DFT results

ZnTa4C2As (P-6m2, hexagonal) | DFT (r2SCAN) | density of states at the Fermi energy 0.35 per eV per atom
Zn2RuZr (Pmmn, orthorhombic) | DFT (r2SCAN) | density of states at the Fermi energy 0.54 per eV per atom
Sc4ZrIn (Pmmm) | DFT (r2SCAN) | density of states at the Fermi energy 0.99 per eV per atom
Ti4BiSb (I4mm) | DFT (r2SCAN) | density of states at the Fermi energy 0.52 per eV per atom